First-principles data

According to MACE-MPA-0+D3(BJ) (machine-learned potential), rhombohedral Ge1 Sb2 Se6 Si1 [R3̄, #148] (R3̄ ordered phase, 0% dissimilar pairs) has a formation energy of -0.30 eV per atom.
At the mTASK level, tetragonal Ir1 V1 [P4/mmm, #123] (lattice fixed to that of VCu) shows a density of states within about 0.2 eV of the Fermi level of 0.997 states/eV per atom and a mean Fermi velocity of 5.573 10⁵ m/s.
At the r²SCAN level, monoclinic Mg8 Se16 Si3 Ti1 [Pm, #6] shows a volume of 23.6 Å³ per atom.
At the GGA-PBEsol level, monoclinic Ag2 Cd1 S3 Si1 Te1 [Cm, #8] (+2.4% (001) biaxial strain, out-of-plane dimension fixed) shows a mean electron effective mass of 0.12 electron masses.
At the HSE06+D3 level, orthorhombic Ga1 In1 O3 [Cmc2₁, #36] (-1% isotropic strain within the (010) plane) shows a calculated band gap of 3.56 eV. Experimentally, unstrained Ga1 In1 O3 (β-Ga2O3 type, C2/m) has a band gap of 3.3 eV (approximate).
According to SOGGA11, monoclinic Co2 Cu3 Ni1 Sn2 [Pm, #6] (+1% uniaxial strain parallel to [001]) has a density of states within about 0.2 eV of the Fermi level of 0.797 states/eV per atom, a spin polarisation near the Fermi level of -34.18 % and a largest spin moment on one atom of 0.863 μB.
According to PBEsol+D3(BJ), monoclinic Ag1 As1 Li2 S3 Se1 [Cm, #8] has a median energy of the optical transitions of 4.476 eV.
According to PET-OMat-S (machine-learned potential), tetragonal Co1 Fe1 Ta2 Zr2 [P42₁2, #90] has a formation energy of -0.14 eV per atom.
At the MACE-MPA-0 (machine-learned potential) level, monoclinic As1 K2 O4 Y1 [P2/m, #10] shows a bulk modulus of 80 GPa.
According to GGA-PBEsol, monoclinic Pb2 Sr1 [P2₁/m, #11] has a density of 8.184 g/cm³, a mean distance to the nearest neighbour of 3.163 Å, a lattice constant a of 5.124 Å, a lattice constant b of 4.790 Å, a lattice constant c of 8.302 Å and a β of the conventional cell of 90.01 °.
At the GW (G0W0 from PBE) level, cubic perovskite barium titanium oxide (-0.8% isotropic strain within the (001) plane) shows a calculated band gap of 3.05 eV. In the lab, unstrained BaTiO3 (Pm-3m) shows a band gap of 3.41 eV (thermal gap from high-temperature equilibrium conductivity (above 600 C), conductivity minimum vs PO2).
According to GGA-PBEsol, monoclinic As2 Cl1 In1 Se4 [C2/m, #12] has a mean electron effective mass of 0.22 electron masses.